First-principles data

Calculations on CdSiF6 in R-3, #148 with SevenNet-0 (machine-learned potential) (remark: without LO-TO splitting) yield a highest-frequency Γ mode without LO–TO splitting of 672 1/cm.

With HSE06 hybrid DFT, we obtain for AgAlGeS4 in I-4 a formation energy per atom of -0.68 eV per atom.

Calculations on Na2InAlSeS3 in P1 with DFT (PBEsol) yield a static dielectric constant κ of 8.2.

Calculations on LaPdZn2Si in I4mm, #107 with optB88-vdW yield a volume of 19.7 Å^3/atom.